Calculated properties

HISS+SOC gives a (100)-oriented surface of PbB2Se4 (No. 97) (14.8 Å thick layer) a VBM depth below vacuum of 6.3 eV.
DFT-HSE06 predicts that a (11-20)-oriented surface of PtSrTeO6 (No. 149) (10.5 Å thick layer) has a VBM depth below vacuum of 6.8 eV.
DFT-r2SCAN gives the (100) surface of Zr2TiGeO8 (Imm2) (9.9 Å film) a VBM depth below vacuum of 7.1 eV.
r2SCAN+D4 predicts that the S_Te⁰ defect (site 4 of 4) in a sheet of Ga6Te4SeS (cell size N_atoms = 60) (remark: doubtful) has a VBM depth below vacuum of 5.6 eV.
DFT-r2SCAN predicts that a (11-20)-oriented surface of ordered MgSe0.5Te0.5 (No. 166) (10.0 Å thick layer) has a VBM depth below vacuum of 4.9 eV.
HSEsol predicts that a (100)-oriented surface of LiNaSeO4 (No. 82) (13.2 Å thick layer) has a VBM depth below vacuum of 8.7 eV.
DFT-PBEsol gives a (010)-oriented surface of ordered Cd0.8Hg0.2Se0.2Te0.8 (No. 8) (4.5 Å thick layer) a VBM depth below vacuum of 5.3 eV.
MS0 predicts that a 2D slab of MgGe2I6 (No. 12) (2-layer) has a VBM depth below vacuum of 5.9 eV.
rev-vdW-DF2 predicts that a 2D slab of ordered Sn0.5Ge0.5Sb2Te4 (No. 12) (1 layer thick) has a VBM depth below vacuum of 4.9 eV.
r2SCAN+rVV10 predicts that a (100)-oriented surface of Ag2KPSe4 (No. 121) (6.8 Å thick layer) has a VBM depth below vacuum of 5.0 eV.
DFT-PBEsol gives the (010) surface of Zn5SeTe4 (Cm) (8.5 Å film) a VBM depth below vacuum of 5.3 eV.
DFT-HSE06 gives a (001)-oriented surface of cadmium hexafluorozirconate (CdZrF6) (No. 225) (16.9 Å thick layer) a VBM depth below vacuum of 11.3 eV.
HSE12 gives the (11-20) surface of ZnAlSbTe (R3m) (4.3 Å film) a VBM depth below vacuum of 5.9 eV.
DFT-HSE06 gives the (010) surface of SrAgVTe3 (P21/m) (4.2 Å film) a VBM depth below vacuum of 5.4 eV.
DFT-PBEsol predicts that a (11-20) thin film of PtY2As2 (around 8 Å in thickness, indices relative to the ordered structure's axes, outermost Pt exchanged for Ni) has a VBM depth below vacuum of 3.4 eV.
HSEsol gives a (100)-oriented surface of ordered Mg0.5Zn0.5Se (No. 31) (10.2 Å thick layer) a VBM depth below vacuum of 6.6 eV.
HISS predicts that a (11-20)-oriented surface of ordered Cd0.8Zn0.2S (No. 160) (8.1 Å thick layer) has a VBM depth below vacuum of 7.0 eV.
WC predicts that a (110)-oriented surface of Ga2GeTe (No. 122) (16.8 Å thick layer) has a VBM depth below vacuum of 4.5 eV.
r2SCAN+SOC gives a (100)-oriented surface of GaFrP (No. 71) (3.9 Å thick layer) a VBM depth below vacuum of 3.7 eV.
PBEsol+D3(BJ) gives a (110)-oriented surface of dilithium metasilicate (Li2SiO3) (No. 36) (9.3 Å thick layer) a VBM depth below vacuum of 5.7 eV.
DFT-r2SCAN predicts that a (100)-oriented surface of CuAg2PS4 (No. 82) (13.8 Å thick layer) has a VBM depth below vacuum of 5.9 eV.
DFT-HSE06 predicts that a (010)-oriented surface of PtGeSb (No. 14) (6.4 Å thick layer) has a VBM depth below vacuum of 4.6 eV.
r2SCAN+rVV10 predicts that the (11-20) surface of HgZn2Se2Te (P3m1) (8.4 Å film) has a VBM depth below vacuum of 5.7 eV.
HISS predicts that a (001) thin film of SnCaBa (≈10-Å-thick layer) has a VBM depth below vacuum of 2.6 eV.